First-principles data

Calculations on Cd substituting for Al (CdAl) in α-alumina (charge +1, spin 1, about C3 symmetry, nucleus: Al with 6 O at 1.82 to 1.96 Å, 1.9 Å from the atom with the most spin, mean of 3 alike) with DD-PBE0 on HSE06 geometries yield a quadrupole coupling eQVzz/h of ²⁷Al of -2.93 MHz and a net spin on the atom (in its Voronoi cell) of -0.005 electrons.